DFT results

Within DFT-PBE, ZrTiNbN$_{3}$ (Imm2, No. 44) is found to have a V/N of 11 Å³/atom.

Ru$_{2}$AlGe (P4/mmm, No. 123) was studied in PET-OMAD-S (machine-learned potential), where its compression modulus equals 210 GPa.

Within DFT-PBEsol, a neutral Al vacancy defect (site 2 of 2) in Al$_{3}$Sn (I4/mmm, No. 139) (32-atom host supercell, Al-rich regime) is found to have a ΔE$_{f}$ of 0.2 eV.

Within DFT-PBEsol, a C substitutional on N (next to 3 Si) in Ge$_{3}$Si$_{3}$N$_{8}$ (P$\bar{6}$, No. 174) (dopant: C, 12.5%) is found to have a lattice parameter along the a axis of 7.981 angstrom, a c-axis length of 2.968 angstrom, a ⟨d$_{NN}$⟩ (dopant site, 3-fold coordination) of 1.845 angstrom and a relative change in mean atomic volume of 2.913 %.